{"compound": "rhombohedral Mg2Y3CrS8", "space_group": "R-3m", "system": "neutral H interstitial, supercell size: 28 atoms", "method": "PBEsol", "net spin moment of the cell [μB]": 6.926, "largest spin moment on one atom [μB]": 3.131}
{"compound": "trigonal KNiIrCl6", "space_group": "P312", "system": "neutral interstitial Cl, supercell size: 27 atoms", "method": "optB88-vdW", "net spin moment of the cell [μB]": 6.929, "largest spin moment on one atom [μB]": 1.427}